r²SCAN+rVV10 gives the coincidence interface of Si-terminated NiSi2(111) with Ta-terminated WC-type TaN(0001) (matched at 7:12 surface cells, rotated by 10.9°, TaN strained by -1% and -1%) (remark: the same calculation in r2SCAN missed its lab check; an idealized interface) a work of adhesion, Wad of 4.09 J/m2 and a work of separation for a clean split at the interface, with no atoms transferred between the faces of 4.09 J/m2.
DFT-PBEsol gives the coincidence interface of tetragonal MoSi2(110) with Si-terminated 3C-SiC(111) (4:9 coincidence cell, rotation angle 0.1°, SiC strained by -2% and -2.3%) (remark: the same calculation in r2SCAN missed its lab check; an idealized interface) a work of adhesion, Wad of 3.77 J/m2.
RPBE predicts that the Ta-terminated rock-salt TaN(111) / bcc Mo(110) junction (listed from the bottom up, matched at 5:6 surface cells, strained by up to 0.7%, each crystal's close-packed rows turned from the last one's by 19°) (remark: the same calculation in r2SCAN missed its lab check; an idealized interface) has a work of adhesion of Mo on TaN of 4.55 J/m2.
RPA predicts that Rh(111) under a methylated silica monolayer that faces it with 4 hydroxyl groups per Si8O12 cell (low-k model surface) (remark: not checked against measurements; an idealized interface; sensitive to the k-points) has a work of adhesion, Wad of 0.194 J/m2.
DFT-PBEsol predicts that the bcc Mo(110) / Al4-terminated Pnma Al3Ni(011) junction (bottom-up sequence, lattice matching 8:1 (surface cells), largest strain 2.2%, in-plane rotation of close-packed rows 12° per successive crystal) (remark: the same calculation in r2SCAN missed its lab check; an idealized interface) has a Mo/Al3Ni work of adhesion, Mo lower and Al3Ni upper of 3.86 J/m2.
RPBE predicts that the fcc Cu(111) / Ti-terminated Mn5Si3-type Ti5Si3(10-10) junction (bottom-up sequence, lattice matching 20:3 (surface cells), largest strain 1.8%, in-plane rotation of close-packed rows 3° per successive crystal) (remark: the same calculation in r2SCAN missed its lab check; an idealized interface) has a Cu/Ti5Si3 work of adhesion, Cu lower and Ti5Si3 upper of 2.45 J/m2.
RPBE gives the coincidence interface of Cu(111) with Al-terminated α-Al2O3(0001) (13:4 coincidence cell, rotation angle 13.9°, Al2O3 strained by -4.2% and -4.2%) (remark: the same calculation in r2SCAN missed its lab check; an idealized interface; the partner is strained, as a thick film wouldn't be) a work of adhesion, Wad of 0.36 J/m2 and a work of separation for a clean split at the interface, with no atoms transferred between the faces of 0.84 J/m2.
DFT-PBEsol predicts that the junction of (110)-oriented bcc Mo with (111)-oriented fcc Ir (bottom-up sequence, lattice matching 14:15 (surface cells), largest strain 1.1%, in-plane rotation of close-packed rows 11° per successive crystal) (remark: the same calculation in r2SCAN missed its lab check; an idealized interface) has a work of adhesion between lower molybdenum and upper iridium of 5.44 J/m2.